Simulation summary

At the HSE06@PBE level, monoclinic ordered MoS0.75Se1.25 (space group Pm) (uniaxially strained by -1% along [100]) shows a theoretical smallest direct gap of 1.577 eV.
At the MACE-MPA-0 (machine-learned potential) level, CoNi3B2 (space group C2) (-2.4% biaxial strain in the (100) plane) shows an energy relative to the unstrained cell of 11.88 meV/atom and a mean in-plane stress, positive in tension of -9.053 GPa.
At the CHGNet 0.3.0 (machine-learned potential) level, Al2Ti5C3 MAX phase (uniaxially strained by -1% along [1-100]) shows an energy relative to the unstrained cell of 0.529 meV/atom and a uniaxial stress, positive in tension of -1.327 GPa.
According to r2SCAN, trigonal Co5Ir5Ru2 (space group P3m1) (biaxially strained by -2.25% in the (0001) plane) (remark: doubtful) has a volume of 12.5 Å³ per atom.